First-principles data

Q: What does r2SCAN give for ZrN [Fm-3m] (in uniaxial strain normal to (111), lateral lattice held) (remark: past the first instability in r2SCAN)?
A: The frequency of the softest non-translational phonon mode in a small supercell under 18% tensile strain (negative values denote imaginary modes) is -2.05 THz, the frequency of the softest non-translational phonon mode in a small supercell under 21% tensile strain (negative values denote imaginary modes) is -5.35 THz, the frequency of the softest non-translational phonon mode in a small supercell under 24% tensile strain (negative values denote imaginary modes) is -7.35 THz and the frequency of the softest non-translational phonon mode in a small supercell under 39% tensile strain (negative values denote imaginary modes) is -12.27 THz.

Task: estimate the r²SCAN+rVV10//rev-vdW-DF2 result for an adlayer of cod on Al/Cu-terminated θ-CuAl2(101) (1.88 nm² cell, cod: 1,5-cyclooctadiene) (remark: not checked against measurements).
Answer: mean adsorption energy per adsorbate at 0.5 per nm² (negative values mean binding) -0.67 eV, mean adsorption energy per adsorbate at 1.6 per nm² (negative values mean binding) -0.82 eV, mean adsorption energy per adsorbate at 2.1 per nm² (negative values mean binding) -0.81 eV and mean adsorption energy per adsorbate at 3.2 per nm² (negative values mean binding) -0.84 eV

Q: What does HSE06 ΔSCF on r²SCAN geometries give for an In atom (with a share of the trapped electrons; neighbours O at 2.11, 2.15, 2.17 and 2.23 Å; nearest metal In at 2.93 Å; 2.76 Å from the defect) at interstitial H (charge -1; as a hydroxyl; nearest metals In at 2.5 Å, In at 2.7 Å, In at 2.8 Å, Ga at 2.8 Å and Ga at 2.9 Å) in amorphous oxide with a metal composition of In:Ga:Zn = 10:1:1 (remark: not checked against measurements; a learned potential made the glass; it may ionize in a larger cell; metals trap two of the electrons, and in HSE06 such forms are almost never as stable as charge +1; without the cell's charged background, about 0.2 eV higher per unit of positive charge)?
A: The In 3d BE shift vs. mean In BE of the defect-free film is -0.38 eV.

Q: What does DD-PBE0 on HSE06 geometries give for Mn on Ga's site in wurtzite GaN [P63mc] (charge +1, spin 3/2, about Cs symmetry, nucleus: Ga with 4 N at 1.93 to 2.01 Å, 3.21 Å from the atom with the most spin)?
A: The CQ(⁶⁹Ga) is 18.9 MHz and the spin-up minus spin-down electron count in the atom's Voronoi cell is 0.007 electrons.

Task: estimate the HSE06 result for Ag_Hf in m-hafnium oxide (charge +2, spin 1/2, about C1 symmetry, nucleus: Ag with 6 O at 1.95 to 2.10 Å, part of the defect, 2.84 Å from the atom with the most spin) (remark: transition-metal guests' couplings missed their lab check).
Answer: principal ¹⁰⁷Ag hyperfine coupling constant of smallest magnitude 3.26 MHz, second-strongest principal component of the silver-107 hyperfine interaction 3.61 MHz, principal ¹⁰⁷Ag hyperfine coupling constant of largest magnitude 4.05 MHz and A_iso core-polarization term for ¹⁰⁷Ag 0.09 MHz

Task: estimate the HISS result for interstitial H near the interface of HfO2/SiO2 on Si(001) (0.5 Å into the amorphous SiO2 from interface 4, the lower (001) face of Si against SiO2, bonded to 1 O at charge +1, bonded to 1 Si at charge -1, Fermi level at the VBM of Si, against H2 molecules) (remark: one site in one model; its depth differs with its charge; not checked against measurements).
Answer: E_f (q = +1) 0.17 eV and E_f (q = -1) 1.54 eV

Q: What does HSE06 give for the (B_Si–B_Si) defect complex in sinoite (disilicon dinitride oxide) (in its lowest form at each charge) (remark: the pair may not be bound; not checked against measurements)?
A: The charge-state transition level (-1/-2) referenced to the VBM is 2.51 eV, the linear pressure coefficient of ε(-1/-2) − E_VBM is 18 meV/GPa and the d[EC − ε(-1/-2)]/dP is 40 meV/GPa.

Q: What does RPBE on r²SCAN geometries give for an extra Ag atom in amorphous Ru50Zr50 (relaxed from the largest voids, mean over sites) (remark: not checked against measurements; a learned potential made the glass)?
A: The E_sol vs. bulk Ag is 0.49 eV and the solution energy at the saddle point of the lowest-barrier hop, relative to bulk Ag is 1.52 eV.

Q: What does ωB97M-V/SMD//B3LYP-D4 give for the aqueous cleavage of the Ge-O bond of Ge(OH)3-OSiH3 (a cluster model of SiGe's oxide) by H3PO4 (2 further explicit waters, etchant at 1 mol/L, associative path) (remark: this method missed its lab check)?
A: The ΔGRC relative to isolated reactants (T = 25 °C) is 19.2 kJ/mol, the activation free energy from the separated reactants to the first transition state (Ge–O bond formation) at 25 °C is 21.4 kJ/mol, the Gibbs free energy of the first intermediate (adduct) relative to the separated reactants at 25 °C is 10.7 kJ/mol, the Gibbs free energy of the second intermediate (adduct) relative to the separated reactants at 25 °C is 37.8 kJ/mol, the Gibbs energy ΔG of the Ge–O bond-breaking transition state TS3 at 25 °C referenced to infinitely separated reactants is 39.7 kJ/mol and the relative Gibbs energy of the post-reaction complex (25 °C, separated reactants as zero) is 15.9 kJ/mol.

Task: estimate the PBEsol on rescaled r²SCAN geometries result for a freestanding 1.14 nm thick membrane with (001) surface orientation, made of tantalum phosphide [I4_1md, tetragonal] (8 atomic layers, unlike faces with the top one Ta-terminated, with 9 F atoms/nm² adsorbed in an ordered layer on the top face, 300 K, current along the less conductive in-plane <100> axis) (remark: not checked against measurements; for the clean film: functionals differ widely on its moments).
Answer: ballistic conductance relative to the clean film along the same crystal direction 0.557

Task: estimate the G0W0@ωB97X-D3(BJ)//ωB97X-D3(BJ) result for gaseous Ge(OEt) (name: ethoxogermanium) (remark: not checked against measurements).
Answer: BE of occupied level 1 (levels counted from the highest, degeneracies grouped) 6.9 eV, BE of occupied level 2 (levels counted from the highest, degeneracies grouped) 10.6 eV, BE of occupied level 3 (levels counted from the highest, degeneracies grouped) 10.8 eV, BE of occupied level 4 (levels counted from the highest, degeneracies grouped) 10.9 eV, BE of occupied level 5 (levels counted from the highest, degeneracies grouped) 12.5 eV and BE of occupied level 6 (levels counted from the highest, degeneracies grouped) 12.9 eV

Q: What does r²SCAN+rVV10 give for one Al adatom at the A step of Ag(111), the step with a square microfacet (remark: the adatom is metastable, as it's lower once it enters or rearranges the surface)?
A: The shortest distance to an Ag atom at the bottom of the step is 2.60 Å, the AIM atomic charge at the step's foot is 0.94 e and the absolute Hirshfeld spin moment at the foot of the step is 0.00 Bohr magnetons.

Task: estimate the HSE06 result for Rh_Zr in monoclinic zirconia (charge 0, spin 1/2, about C1 symmetry, nucleus: Zr with 7 O at 2.06 to 2.28 Å, 3.41 Å from the atom with the most spin) (remark: hardly checked against measurements for such a metal; the isotropic part is numerically unsure by about 3 MHz; the isotropic part lacks core polarization).
Answer: isotropic ⁹¹Zr HFCC -5.60 MHz

Q: What does r²SCAN+rVV10 give for the etch step (*Ge)3GeCl + F(g) → (*Ge)2GeClF + *Ge• (F• breaking the Ge-Ge back bond) on (111)-oriented germanium in which every top surface atom carries one Cl atom (1.25 nm² cell)?
A: The ZPE correction to the reaction energy (separated reactants → product) is 0.04 eV.

Q: What does r²SCAN molecular dynamics give for one impact of a neutral 50 eV Ar atom on adsorbate-free MgO(100) (incident along the normal, on a line that passes 1.09 Å from O at the top and 1.11 Å from Mg at the top, slab at 0 K, depths below the host's highest atom, negative above it) (remark: the total energy wasn't well conserved; one trajectory, not a mean)?
A: The potential energy change at 274.3 fs is 17.69 eV and the potential energy change at 358.3 fs is 12.94 eV.

Q: What does rev-vdW-DF2 give for an ordered monolayer of the phosphonic acid C18H39O3P (R-PO(OH)2 → RPO3H* + H*, R = octadecyl, H* on a surface anion) on bare tetragonal SrTiO3(001), TiO2-ended (4.95 molecules per nm², 3 per cell)?
A: The number of gauche defects in the tails is 0 per cell, the average number of bonds formed with the substrate is 1.33 per molecule and the mean bond length between adsorbate O and surface Ti is 2.00 Å.

Q: What does ωB97M-V/SMD//B3LYP-D4 give for the bond-breaking attack of HF with H3O⁺ on the Si–Si bond of the Si model cluster SiF3-SiH3 in water (3 further explicit waters, etchant at 1 mol/L, its parts already together, associative path) (remark: this method missed its lab check)?
A: The ΔGRC relative to isolated reactants (T = 25 °C) is 28.5 kJ/mol, the Gibbs free energy of the first transition state (Si-F bond formation and H transfer) relative to the separated reactants at 25 °C is 36.7 kJ/mol, the free energy ΔG of the reaction intermediate referenced to infinitely separated reactants (adduct, 25 °C) is 34.8 kJ/mol, the ΔG(separated reactants → TS2) at 25 °C (H transfer with Si–Si bond breaking) is 135.5 kJ/mol and the relative Gibbs energy of the post-reaction complex (25 °C, separated reactants as zero) is -86.3 kJ/mol.

Q: What does rev-vdW-DF2 give for C2H4 adsorbed on θ-TaN(0001) terminated by a complete layer of NH at the sites of the next N (coverage 1.12 per nm², intact) (remark: not checked against measurements; an idealized termination)?
A: The adsorption energy (negative if bound) is -0.19 eV.

Q: What does r²SCAN+rVV10//rev-vdW-DF2 give for SiH3SiH2SiH2 adsorbed on Si-terminated IrSi(011) (axes b < a < c) precovered with 8.9 Cl per nm² (1.57 nm² cell) (remark: the same calculation in rev-vdW-DF2 missed its lab check on clean surfaces; an adsorbate has partly split; an adsorbed state may be short-lived)?
A: The E_ads − E_ads(clean surface), positive if weaker is 1.37 eV.

Q: What does r²SCAN molecular dynamics give for one impact of a neutral 25 eV Ar atom on Si(100)-(2×1) in the aligned arrangement of OH and H, one of each per dimer, the OH all on the same side of the row (incident along the normal, aimed at a point 0.1 Å from the highest Si atom, on a line that passes 0.97 Å from H 2.0 Å above the top and 0.73 Å from O 1.5 Å above the top, slab at 0 K, depths below the host's highest atom, negative above it) (remark: the total energy wasn't well conserved; one trajectory, not a mean)?
A: The potential energy change at 1.2 fs is -0.01 eV, the potential energy change at 7.1 fs is 0.12 eV, the potential energy change at 13 fs is 1.47 eV, the potential energy change at 20.3 fs is 6.78 eV, the potential energy change at 21.4 fs is 7.13 eV and the potential energy change at 29.2 fs is 3.27 eV.

Task: estimate the harmonic transition-state theory on optB88-vdW//rev-vdW-DF2 result for CH3CH(CH3)OH* → CH3CH(CH2)OH* + H* on Ru(0001) precovered with 2.0 CH2CHCHCH2/nm² (1.02 nm² cell) (remark: the same calculation in rev-vdW-DF2 missed its lab check on clean surfaces' barriers; may be too fast, as any rise to the separated fragments isn't counted).
Answer: log10(k1/s⁻¹), forward step, T = 200 °C 4.3, log10(k1/s⁻¹), forward step, T = 300 °C 5.7 and log10(k1/s⁻¹), forward step, T = 400 °C 6.7

Task: estimate the r²SCAN+rVV10//rev-vdW-DF2 result for dissociation of adsorbed Si2H6 into SiH3SiH2* and H* on the Ni/Si-terminated (111) surface of NiSi at an EtCp precoverage of 1.9 nm⁻² (1.54 nm² cell) (remark: the same calculation in rev-vdW-DF2 missed its lab check on clean surfaces' barriers; the top lies below the separated reactants or products).
Answer: activation barrier relative to the adsorbed reactant -0.07 eV and reverse barrier referenced to the products adsorbed separately 1.41 eV

Q: What does r²SCAN+rVV10 give for the reaction SiH3Cl(g) → SiH2Cl* + H* (dissociative adsorption; SiH2Cl goes to the Sn atom and H to the Ge atom) at neighbouring atoms of two dimers in one row (bare Ge and bare Sn) on bare germanium (001) wafer surface, 2×1 reconstructed (2.56 nm² cell) (remark: this method missed its lab check on barriers)?
A: The activation barrier from the adsorbed state is 0.63 eV, the ΔETS with reactants at infinite separation as reference is 0.24 eV, the reverse barrier is 1.20 eV and the maximum uphill energy along the reaction pathway, from any state to any later one is 0.63 eV.

Q: What does r2SCAN give for an O atom (neighbours Ga at 1.83 Å (which has 4 O), Zn at 1.92 Å (4 O), In at 2.09 Å (6 O)) in amorphous oxide with a metal composition of In:Ga:Zn = 1:1:4 (defect-free, quenched sample 6) (remark: not checked against measurements; a learned potential made the glass)?
A: The initial-state chemical shift of the O 1s binding energy from its mean in the defect-free film is 0.34 eV.

Task: estimate the r²SCAN ΔSCF on HSE06 geometries result for a Si atom (bonded to 1 O at 1.64 Å, 2 Si at 2.33 to 2.35 Å and 1 Ge at 2.39 Å; bonded to the added O; 1.0 Å into the Si0.75Ge0.25 from the interface) at a Si dangling bond (backed by two Si and one Ge, a model of the Pb1 centre) with added OH (charge 0; 0.2 Å into the amorphous SiO2 from the interface) in a stack of film of SiO2 on (001) Si0.75Ge0.25 fully strained to Si (remark: atoms' shifts narrowly missed their lab check; one small model of the interface; the alloy is an ordered stand-in; the frozen core made Si's shifts 12% too large in test molecules).
Answer: shift in the silicon 2p core-electron binding energy from its mean inside the pristine Si0.75Ge0.25 0.66 eV

Task: estimate the HSE06 on r²SCAN+rVV10 geometries result for polar Pca2₁ Hf0.5Zr0.5O2 containing Sc on 12.5% of cation sites together with compensating O-site vacancies on 3.12% of O sites ((001) film at 0% biaxial strain, one quasi-random Hf14Zr14Sc4O62 cell, uniform polarization reversal through the tetragonal structure) (remark: not checked against measurements).
Answer: switching barrier Eb 26.3 meV per formula unit

Q: What does optB86b-vdW give for a heterobilayer with WSe2 on top of polar CuBiP2Se6 (2×2 on 1×1 cells, the polar layer strained to fit, as the polar layer's dipole switches from away from WSe2 to toward it) (remark: not checked against measurements)?
A: The change in the vacuum-to-vacuum electrostatic potential difference, Δ(φ_above − φ_below) is 0.645 V and the shift in mean atomic-site electrostatic potential of WSe2 with respect to that of the polar layer is 0.342 V.

Task: estimate the r²SCAN ΔSCF on HSE06 geometries result for an Al atom (bonded to 3 O at 1.73 to 1.88 Å and 1 Al at 2.81 Å; 1.5 Å from the defect's centre; 3.4 Å into the amorphous Al2O3 from the interface) at an O vacancy (charge 0; 4.3 Å into the amorphous Al2O3 from the interface) in a stack of Al2O3 on Si(001) (remark: atoms' shifts narrowly missed their lab check; one small model of the interface; the frozen core made Al's shifts 12% off in test molecules).
Answer: Al 2p chemical shift from the average binding energy in the bulk-like region of the amorphous Al2O3 in the absence of the defect -1.49 eV

Task: estimate the r2SCAN result for polar orthorhombic (Pca21) Hf0.25Zr0.75O2 with Ti on 6.25% of the cation sites (stress-free, one quasi-random Zr23Hf7Ti2O64 cell).
Answer: mean static dielectric constant at fixed strain 27.5, clamped static relative permittivity along a (long axis) 22.7, static dielectric constant along b at fixed strain 29.9 and ε33^S (static, polar axis c) 30.1

Q: What does LAK give for the Si_Zr substitution in the TiN(001)/amorphous ZrO2/TiN(001) sandwich containing 5.2 extra O per nm² (2.5 Å from the electrode's outer plane at interface 1, at a site bonded to 1 N + 6 O, 8.6×10¹³ per cm²) (remark: one site in one model)?
A: The Bader charge transfer from defect to electrode, in electrons gained by the electrode is -0.15 and the net atomic charge of Si from Bader analysis is 3.34 e.

Task: estimate the HSE06-D3(BJ)//r²SCAN+rVV10 result for the reaction Hf(N2H4)2* + 4 F* → Hf vacancy + HfF4(N2H4)2(g) at a top Hf atom (originally bonded to 6 F) on (100)-oriented HfF4 surface (1.52 nm² cell) (remark: not checked against measurements).
Answer: energy to desorb the etch product 4.15 eV

Q: What does r²SCAN+rVV10 give for a shorted capacitor of wurtzite Al0.67Sc0.33N (0001) between Pt(111) electrodes (8 cation planes thick, ordered alloy with zigzag chains of the rarer cation, fcc Pt strained to fit the film, abrupt single-domain model, with Ta in place of the metal of the electrode's first plane at its top interface, at the top electrode) (remark: this method missed its lab check; an electrode reconstructed; includes any change in the interface's bonding)?
A: The electron barrier change ΔΦn upon polarization switching (away from the electrode minus toward it) is -1.02 eV and the effective charge-screening length l_eff is -0.040 Å.